Mg5SeTe4 (I-4m2, No. 119) was studied in HSE06, where its computed band gap equals 3.06 eV.
Within HSE06, a (100) film of YPdAs (thickness ≈ 14 Å, indices referred to the ordered cell, Lu substituted for the outermost Y) is found to have a computed band gap of 0.00 eV.
A (010) film of Au6Ag5Sn (thickness ≈ 9 Å, indexed as {11-20} in the underlying hexagonal cell, Cu substituted for the outermost Ag) was studied in PBEsol, where its computed band gap equals 0.00 eV.
Mn6Co5Pt (Immm, No. 71) was studied in HISS, where its computed band gap equals 0.00 eV.